First-principles data

Calculations on Pd substituting for Pt (4-fold site) in LaPt2Si2 in P4/nmm, no. 129 (doped with 25% palladium) with GGA-PBEsol yield an average DOS within approximately ±0.4 eV of the Fermi level of 0.483 states/eV per atom.
With GGA-PBEsol, we obtain for MgCu4Sn in F-43m an average DOS within approximately ±0.4 eV of the Fermi level of 0.162 states/eV per atom.
With GGA-PBEsol, we obtain for In substituting for Ge in Ti2SiGe in Pmmm, no. 47 (sublattice concentration 1/8) an average DOS within approximately ±0.4 eV of the Fermi level of 0.642 states/eV per atom.
Calculations on Al substituting for Si (site 5 of 5) in Ti4GeSi7 in C2, no. 5 (doped with 14.3% aluminum) with GGA-PBEsol yield an average DOS within approximately ±0.4 eV of the Fermi level of 0.450 states/eV per atom.
Calculations on Co2Pt3CuAl6 in Pmm2, no. 25 with GGA-PBE yield an average DOS within approximately ±0.4 eV of the Fermi level of 0.359 states/eV per atom.
With WC, we obtain for rock-salt HfN in Fm-3m, no. 225 an average DOS within approximately ±0.4 eV of the Fermi level of 0.292 states/eV per atom.
With WC, we obtain for LaZn3Pb2 in P6/mmm, no. 191 (remark: doubtful) an average DOS within approximately ±0.4 eV of the Fermi level of 0.542 states/eV per atom.
With r2SCAN meta-GGA, we obtain for GeSb2Te4 in R-3m an average DOS within approximately ±0.4 eV of the Fermi level of 0.432 states/eV per atom.